Simulation summary

monoclinic Na2Li2SnO4 (No. 12)
functional: r2SCAN+D3(BJ)-ATM
⟨ε_∞⟩: 2.953
mean long-wavelength refractive index: 1.718

cubic ZrRuTe (No. 216)
functional: LDA
remark: doubtful
⟨ε_∞⟩: 17.01
mean long-wavelength refractive index: 4.125

trigonal Sc3In2GaN6 (No. 156)
functional: GGA-PBEsol
remark: doubtful
⟨ε_∞⟩: 6.887
mean long-wavelength refractive index: 2.624

matlockite-type BaFCl (P4/nmm), +3.6% shear strain between [001] and [110]
functional: HLE16
⟨ε_∞⟩: 2.465
mean long-wavelength refractive index: 1.570
measured: unstrained BaFCl (tetragonal, P4/nmm): refractive index = 1.64 (at 589 nm, single index listed)